At the HSEsol level, Hg2Mg5ZnS4Te4 in P1 (remark: doubtful: it includes the strain energy of another functional's geometry) shows an energy relative to the composition-weighted average of HgZn3S2Te2 and HgMg3S2Te2 in their Cm forms of 14.56 meV per atom.